Simulation summary

Task: estimate the HSE06 on r2SCAN geometries result for an O atom (bonded to 3 In and 1 Ga; 3.88 Å from the defect) at interstitial H (charge -1; as a hydroxyl; nearest metals Ga at 2.4 Å, Ga at 2.6 Å, In at 2.7 Å, Ga at 2.9 Å and In at 2.9 Å) in In-Ga-O in the amorphous phase (In:Ga at. ratio 1:2) (remark: such values missed their lab check; a learned potential made the glass; metals trap two of the electrons, and in HSE06 such forms are almost never as stable as charge +1; includes a lasting rearrangement of the glass).
Answer: ¹⁷O quadrupolar coupling constant C_Q -1.96 MHz